First-principles data

* spinel In2ZnO4, uniaxial strain ∥ [110]: +2%: PBEsol electron effective mass 0.17 m0
* AsI3 in R-3, no. 148, +1.6% uniaxial deformation along [1-100], cell otherwise fixed: r²SCAN+D3(BJ) electron effective mass 0.76 m0
* MoVNbO8 in Cm, no. 8, uniaxial strain ∥ [001]: +2%: r2SCAN (remark: doubtful) electron effective mass 1.30 m0
* Al2SeS in R3m, no. 160: SCAN electron effective mass 0.51 m0